Simulation summary

| Formula | Symmetry | System | Functional | Workfunction [eV] |
|---|---|---|---|---|
| (110) AgCuLa2 surface | P4/mmm, tetragonal | film thickness 13.1 Å | HISS | 2.9 |